When the band of the Ge-Si stretch of SiH bonded to two Cl and Ge (one mode per cell) at the reacting site after the step SiH2Cl2(g) → SiHCl2* + H* (at the two atoms of one dimer (bare Ge and bare Ge)) on pristine Ge(001)(2×1) (A<sub>cell</sub> = 2.6 nm²) is calculated with PBEsol (remark: not checked against measurements; the product may have lower forms), the IR intensity per cell with the field normal to the surface is 0.1 km/mol.

When Ru(CO)<sub>4</sub> on CH<sub>3</sub>-covered, Al-terminated RuAl(100) (CH<sub>3</sub> coverage 5.6 nm⁻²) (lateral cell area: 1.07 nm²) is calculated with r2SCAN+rVV10//rev-vdW-DF2 (remark: the same calculation in rev-vdW-DF2 missed its lab check on clean surfaces; the layer rearranges into a higher form than its reference, and a lower one may exist), the energy of adsorption (negative = exothermic) is -2.13 eV.

We ran r²SCAN on a C dangling bond (backed by three C, a C on a Si site of the top layer) with added SH near the interface of SiO2 on the polar faces of 4H-SiC (model 4) (1.1 Å from the SiO<sub>2</sub>/4H-SiC(0001) Si-face interface (interface 1), on the 4H-SiC side) (remark: one site in one model; one charge is only metastable; a lower structure may be missing; the passivant also bonds to other atoms; its rebonding leaves an atom further out short of a bond; its depth differs with its charge; the same calculation in HSE06 missed its lab check) and found that its (+2/+1) charge transition level above the VBM of 4H-SiC is -0.60 eV and its (+2/0) charge transition level above the VBM of 4H-SiC is -0.44 eV.

When a surface Zr atom (bonded to 7 O, and to O of the adsorbate; 1.2 Å below the adsorbate-free surface's top heavy atom) beside intact adsorbed CoCp(CO)2 on hydroxylated monoclinic ZrO2(-111), with 4.5 bridging OH per nm² (coverage 0.75 per nm²) is calculated with HSE06 ΔSCF on r2SCAN+rVV10 geometries (remark: its lab check passed, but had no case like this; less sure, as electrons probably drifted into a level that the hole pulls down; less sure for a transition metal in a compound), the zirconium 3d5/2 core-electron binding energy shift (ΔCEBE) from the same level in the substrate is 0.54 eV.